Calculated properties

Within PET-MAD-S 1.6+D3(BJ) (machine-learned potential), Ga4Al4TeSe7 [No. 156] is found to have a G_VRH of 18.00 GPa, a Young's modulus E in the Hill approximation of 44.99 GPa, an elastic modulus C11 of 95.43 GPa, an elastic modulus C12 of 25.79 GPa, an elastic modulus C13 of 9.64 GPa and an elastic modulus C33 of 31.83 GPa.

CsPSSe2 [No. 71] (ε_[100] = +0.8%, uniaxial) was studied in PBEsol (remark: without LO-TO splitting), where its highest phonon wavenumber at q = 0 (without LO–TO splitting) equals 509 cm^-1.

ZrTaTi2Si4 (zirconium tantalum titanium silicide) [No. 6] was studied in HSE06, where its average DOS within approximately ±0.2 eV of the Fermi level equals 0.388 states/eV per atom.

Within PBEsol, CdHg2Zn2S5 (cadmium mercury zinc sulfide) [No. 160] is found to have a Debye temperature from elastic constants of 222.2 K.

VRuFe4 [F-43m] (on the lattice of TaRuFe4) was studied in AM05 (remark: doubtful), where its average DOS within approximately ±0.2 eV of the Fermi level equals 1.511 states/eV per atom, its spin polarisation of the electronic states near the Fermi level equals -18.99 % and its highest spin moment of any atom equals 2.030 μ_B.

Nb2V2CN3 [No. 10] was studied in PBEsol, where its softest optical mode frequency at q = 0 (negative if unstable) equals 194.8 cm^-1, its λep equals 0.396 and its electronic MFP λe (T = 300 K) equals 5.029 nm.

Within SevenNet-0 (machine-learned potential), KNaTiF6 (potassium sodium titanium fluoride) [No. 149] is found to have a volume of 17.4 Å^3/atom.

SiO2 [No. 182] (ε = +2.4% along [0001], all other strain components zero) was studied in r2SCAN, where its E_strain equals 7.003 meV per atom and its applied uniaxial stress (σ > 0 for tension) equals 5.944 GPa.

Within GLLB-SC, CsRbLiRhBr6 [No. 156] (+3% (11-20) biaxial strain, out-of-plane dimension fixed) is found to have a computed VBM–CBM gap of 2.90 eV.

Ga2AsBi [No. 122] was studied in PET-MAD-S 1.6 (machine-learned potential), where its volume equals 27.1 Å^3/atom.

Li3PSSe3 [No. 8] was studied in r2SCAN (remark: doubtful), where its me* equals 1.11 mₑ.

Hf2VC (hafnium vanadium carbide) [No. 194] was studied in HSE06, where its average DOS within approximately ±0.2 eV of the Fermi level equals 0.570 states/eV per atom, its spin polarisation of the electronic states near the Fermi level equals 10.67 % and its highest spin moment of any atom equals 2.252 μ_B.

Cd2HgSnS4 (cadmium mercury tin sulfide) [No. 25] was studied in r2SCAN (remark: doubtful), where its me* equals 0.53 mₑ.

Within r2SCAN, AcLuS3 (actinium lutetium sulfide) [No. 63] is found to have a volume of 24.8 Å^3/atom.

intermetallic Pd2Co3 [No. 139] was studied in PET-OMat-S (machine-learned potential), where its highest zone-center phonon frequency of the computed cell equals 238.3 cm^-1.

CuMgZnAlTe4 [I-4] was studied in r2SCAN, where its volume equals 29.2 Å^3/atom.

Within PBE0, LiHg2BSe4 [No. 82] ((001) biaxial strain, ε = -1.5%) is found to have a computed smallest valence-to-conduction band gap at the same k-point of 2.367 eV, an E_strain of 2.492 meV per atom and an average of the two in-plane principal stresses (tension taken as positive) of -1.185 GPa.

Within HSE06, Li2ZnThTe4 (lithium zinc thorium telluride) [No. 10] is found to have a volume of 28.0 Å^3/atom.

Within SevenNet-l3i5 (machine-learned potential), Sr2AsCl [R-3m] (+1% biaxial strain in the (0001) plane) is found to have a volume of 32.2 Å^3/atom.

Within r2SCAN, RbCaCO3F [No. 187] (in the RbSrCO3F lattice) is found to have a nearest-neighbor distance averaged over all atoms of 1.847 Å and a mean bond length between the Ca site and its 8 nearest neighbours of 2.591 Å.

Within HSE06, BiGaO3 (bismuth gallium oxide) [No. 8] is found to have a computed VBM–CBM gap of 3.35 eV.

Within GAM, AlHf4N4 [I4/m] (at 4 GPa) is found to have an average DOS within approximately ±0.2 eV of the Fermi level of 0.468 states/eV per atom.

Within r2SCANh, HfS2 [R-3m] is found to have a computed smallest valence-to-conduction band gap at the same k-point of 2.934 eV.

LiAl2NbO6 [R3] was studied in TASK, where its mh* (harmonic average over directions) equals 2.471 mₑ.